Crystal & Space group & Case & Theory & Remark & Result \\
\hline
bcc niobium (552)/(112) grain boundary (Σ3, asymmetric tilt about [1$\bar{1}$0]) & - & - & PBEsol + Landauer transport & the same calculation in r2SCAN missed its lab check & area-specific resistance 0.509 fΩ m²; mean electron reflection probability for incidence from the (552) grain 48.9 %; mean electron reflection probability for incidence from the (112) grain 49.2 %; Landauer conductance per unit area 0.9645 ×10¹⁵ S/m² \\
Si–O bond cleavage in Si(OSiH$_{3}$)$_{2}$(OH)-OSiH$_{3}$ (a cluster model of SiO$_{2}$) by HCl in aqueous solution & - & 1 M pre-complexed etchant, +3 explicit H2O, direct reaction, no adduct formed & LC-ωPBE-D3(BJ)/SMD//B3LYP-D4 & this method missed its lab check; the change with temperature is unreliable & log10 of the per-bond transition state theory rate in s⁻¹ at 80 °C with 1 M preformed etchant complex -1.7 \\
(Li, Ta)-codoped w-GaN with Li on 12.5% and Ta on 12.5% of cation sites & - & stress-free, Ga$_{36}$Li$_{6}$Ta$_{6}$N$_{48}$ SQS supercell, one configuration, monodomain & LDA & not checked against measurements; the gap is narrow, which makes responses unsure; functionals disagree widely & piezoelectric stress constant e33 -0.08 C/m² \\
non-crystalline Ga-Zn oxide of metal composition Ga:Zn = 5:1 & - & O atom (bonded to 3 Ga; 2.64 Å from the defect) at interstitial H (charge +1; as a hydroxyl; nearest metals Ga at 2.4 Å, Ga at 2.6 Å, Ga at 2.6 Å, Ga at 2.8 Å and Ga at 3.4 Å) & r²SCAN & not checked against measurements; a learned potential made the glass; includes a lasting rearrangement of the glass; without the cell's charged background, about 0.2 eV higher per unit of positive charge; with the core hole its sign may differ & initial-state contribution to the O 1s binding energy shift from the average over O atoms in the defect-free film 0.19 eV; O 1s BE shift (initial state only, same atom, defective minus pristine) -0.07 eV \\
substrate-free HfO$_{2}$ film 5 cation layers thick, cut parallel to the (101) plane of the tetragonal P42/nmc crystal & - & -1.5% biaxially strained bare slab, indexed to a 3.6 × 3.6 × 5.2 Å cell & r²SCAN+rVV10 & not checked against measurements & γ$_{surf}$ (mean of both faces, relative to the equally strained crystal) 1.44 J m⁻²; ΔE vs. unstrained bulk m-phase (P21/c) 526.4 meV per cation; energy of the bulk counterpart under the same strain above the strain-free bulk P21/c phase 136.8 meV per cation; magnitude of the vacuum-level step across the film 0.00 eV \\
3C-carborundum & #216 & Ge$_\text{i}$ center, in the most stable geometry along its diffusion pathway & PBEsol & a rival form or path lies close; not checked against measurements & relaxation volume in charge state 0 23.1 Å^3 \\
Mn solute atom at the Σ3 (111) symmetric tilt grain boundary about [1$\bar{1}$0] in fcc Rh & - & one impurity atom per 0.75 nm² & RPBE & the same calculation in r2SCAN missed its lab check & ΔE$_{seg}$ for the most stable segregation site, bulk Rh substitutional reference (negative = attractive) -0.06 eV \\
cubic diindium trioxide & - & Ni$_\text{In}$ center, In site with S$_{6}$ symmetry, charge state +1 & r²SCAN & - & separation between the nickel atom and each of its 6 nearest oxygen atoms 1.95 Å; Ni–O bond-stretching force constant (6 nearest O neighbours) 4.3 eV/Å² \\
reaction SiCl2N(CH3)2* → N(CH3)2* + SiCl2* on Si/Ti-terminated C54-TiSi2(131) (axes a < b < c) & - & - & optB88-vdW//rev-vdW-DF2 & not checked against measurements & reaction energy for separately adsorbed reactants and products -0.44 eV \\
amorphous multicomponent oxide with In, Ga and Zn cations in a mole ratio of 1:3:2 & - & O atom (bonded to 1 In and 3 Ga; 2.74 Å from the defect) at interstitial H (charge -1; as H on metal; nearest metals Ga at 1.6 Å, Zn at 1.8 Å, Ga at 3.0 Å, Ga at 3.3 Å and Zn at 3.4 Å) & r²SCAN & such values missed their lab check; a learned potential made the glass; usually not the lowest form at this charge & NQCC C_Q for ¹⁷O 1.03 MHz; quadrupolar asymmetry 0.69 \\
dangling bond on an In atom bonded to two P and one O, close to the interface of In-terminated InP(001) with Al$_{2}$O$_{3}$ & - & 0.3 Å inside InP from interface 2, where its bottom cation-terminated (001) surface meets Al$_{2}$O$_{3}$ & r²SCAN & one site in one model; shallow levels aren't counted; the defect moves or rebonds away from this site & sole stable charge state within the InP band gap 1 e \\
free-standing HfO$_{2}$ slab (parent phase: polar orthorhombic Pca21, orientation: (001), cation layers: 6) & - & polar axis c, 1×2 cell, with 2 × (OH⁻ added on the positive face and H⁺ added on the negative face), doped with 1 La for Hf and 1 F for O per 52 Å² cell, dopants in the outermost cation layer at the polarization's positive face & r²SCAN on r²SCAN+rVV10 geometries & the same calculation in r2SCAN+rVV10 missed its lab check & energy of segregation from the slab's innermost layers (negative when energetically favourable) -1.550 eV per La \\
amorphous In-Ga-Zn oxide (In:Ga:Zn = 5:1:3) & - & O atom (bonded to 2 In and 1 Zn; to 3 In and 1 Zn without the defect; 2.45 Å from the defect) at interstitial H (charge -1; as H on metal; nearest metals Zn at 1.7 Å, In at 1.7 Å, Zn at 2.5 Å, In at 3.1 Å and In at 3.3 Å) & r²SCAN & not checked against measurements; a learned potential made the glass; usually not the lowest form at this charge; without the cell's charged background, about 0.2 eV higher per unit of positive charge; with the core hole its sign may differ & initial-state contribution to the O 1s binding energy shift from the average over O atoms in the defect-free film -0.57 eV; O 1s BE shift (initial state only, same atom, defective minus pristine) -0.62 eV \\
fluorine–strontium neutral-atom pair in isolation & - & head-on impact, CM-frame energies, lowest electronic state obtained & scalar-relativistic ωB97M-V & not checked against measurements & classical turning point at 1 eV 1.488 Å; classical turning point at 3 eV 1.433 Å; classical turning point at 10 eV 1.299 Å; classical turning point at 30 eV 1.102 Å; classical turning point at 100 eV 0.866 Å; classical turning point at 300 eV 0.662 Å \\
Ni(CH$_{2}$CHCH$_{2}$)$_{2}$* → Ni(CH$_{2}$CHCH$_{2}$)* + CH$_{2}$CHCH$_{2}$* step on the Ni-terminated (100) facet of δ-Ni$_{2}$Si, indexed with b < a < c & - & - & harmonic transition-state theory on RPBE//rev-vdW-DF2 & - & log10 of the forward rate constant in s⁻¹ at 200 °C 11.8; log10 of the forward rate constant in s⁻¹ at 300 °C 12.0; log10 of the forward rate constant in s⁻¹ at 400 °C 12.2; log10 of the reverse rate coefficient in s⁻¹ per surface site at 300 °C, for unit coverages of the reacting species 5.7; log10 of the reaction probability per gas-surface collision at 300 °C 0.0 \\
distorted, bare (100) slab of cubic TaN & - & surface Ta atom (bonded to 5 N, and to O of the adsorbate; 0.6 Å below the adsorbate-free surface's top heavy atom) beside reacted acetic acid (split into C2H3O (on Ta) and OH (on Ta)), 0.65 nm⁻² coverage & PBEsol ΔSCF on r²SCAN+rVV10 geometries & its lab check passed, but had no case like this; the thin slab distorts; the surface is metastable, as it has a lower form; the slab is probably too thin, so it may be 0.4 eV off; other products may be lower & Ta 4f7/2 BE shift from the substrate signal -0.19 eV \\
ligand exchange between SnCl$_{4}$ and SiH$_{3}$N(CH$_{3}$)$_{2}$ to give Sn(N(CH$_{3}$)$_{2}$)Cl$_{3}$ and SiH$_{3}$Cl in the gas phase & - & - & transition-state theory with Eckart tunneling on PBE0-D3(BJ)//ωB97X-D3(BJ) & not checked against measurements & common logarithm of the high-pressure limiting rate coefficient in cm³ molecule⁻¹ s⁻¹ at 100 °C -20.1; common logarithm of the high-pressure limiting rate coefficient in cm³ molecule⁻¹ s⁻¹ at 200 °C -19.2; common logarithm of the high-pressure limiting rate coefficient in cm³ molecule⁻¹ s⁻¹ at 300 °C -18.5; common logarithm of the high-pressure limiting rate coefficient in cm³ molecule⁻¹ s⁻¹ at 400 °C -18.1 \\
gas-phase reaction GaMe2F → GaMe2 + F & - & - & a collision-limit estimate on CCSD(T)//PBE0-D3(BJ) & not checked against measurements & log10 of an upper bound on the high-pressure rate constant in s⁻¹ at 200 °C -45.8; log10 of an upper bound on the high-pressure rate constant in s⁻¹ at 300 °C -34.8; log10 of an upper bound on the high-pressure rate constant in s⁻¹ at 400 °C -27.1 \\
Al7BN8 & Cm & Sb on Al's site, an ordered alloy, on the 4b site with 4 N neighbours at a mean 1.90 Å & r²SCAN with HSE06 band edges & the host's gap may be too narrow & E(0/2-) - E$_{VBM}$ 4.52 eV; E$_{CBM}$ - E(0/2-) 0.56 eV \\
an extra Na atom in amorphous Al3O3N & - & Fermi level at mid-gap & r²SCAN+rVV10 on r²SCAN geometries & not checked against measurements; a learned potential made the glass & most stable charge state 1 e \\
clean Cu(111) vs. amorphous SiO$_{2}$ with 4.1 OH/nm² & - & initial uptake of RuO4 after the inhibitor trimethoxy(phenyl)silane (100 Pa; a layer with a one-molecule gap in each cell wherever it stays), p$_{precursor}$ = 10 Pa & transition-state theory on optB88-vdW//r²SCAN+rVV10 (no better than guessing on published processes) & r2SCAN+rVV10 missed its lab check on sticking probabilities; first steps on ideal surfaces, not a film's selectivity; one patch of a glass that a learned potential made; the limits are for a further step that takes 1 s or no time; the slab has a lower form; this approach missed its lab check on selectivity; uptake on Cu(111) may be too high & lower limit of log10 r$_{uptake}$(Cu(111)) − log10 r$_{uptake}$(SiO$_{2}$) at 150 °C 10.1; log10(uptake rate on Cu(111) / uptake rate on SiO$_{2}$) at 150 °C, upper limit 22.2 \\
SiO2 on relaxed Si0.5Ge0.5(001) & - & mean line of the regular O atoms inside the amorphous SiO2 in a stack & PBEsol ΔSCF on HSE06 geometries & one small model of the interface; the alloy is an ordered stand-in & O 1s BE referenced to the Si$_{0.5}$Ge$_{0.5}$ VBM (calibrated to a single experimental peak) 533.22 eV \\
β-Si3N4 & P63/m & C on Si's site, charge -3, spin 1/2, about C1 symmetry, nucleus: N with 3 Si at 1.66 to 1.89 Å, 2.51 Å from the atom with the most spin & PBEsol on HSE06 geometries & this charge is never the stable one & isotropic part of the nitrogen-14 hyperfine tensor 8.06 MHz; axial part b of the ¹⁴N hyperfine interaction (A∥ = a$_{iso}$ + 2b) 2.18 MHz; C$_{Q}$(¹⁴N) -1.74 MHz; spin density integrated over the atom's Voronoi cell 0.041 electrons \\
amorphous SiO2 with 4.1 OH per nm² & - & reaction O-H* + Ru(cymene)(chd) → O-Ru(cymene)(chd·H)* (Ru(cymene)(chd) = (1,3-cyclohexadiene)(p-cymene)ruthenium) at a full inhibitor layer of acetic acid (bound by AcOH + OH* → C2H3O2* + H2O; 3.4 per nm²), less one molecule per cell,, 1.45 nm² cell, gas at 10 Pa & transition-state theory on ωB97M-V//r²SCAN+rVV10 & not checked against measurements; an unconfirmed saddle; one patch of a glass that a learned potential made; the slab has a lower form; with estimated vibrations & Arrhenius activation energy at 250 °C, relative to the adsorbed state 0.69 eV; base-10 logarithm of the unimolecular rate constant from the adsorbed state in s⁻¹ at 250 °C 5.9; log10 of the forward rate per site in s⁻¹ at 250 °C, ignoring the reverse reaction -0.8 \\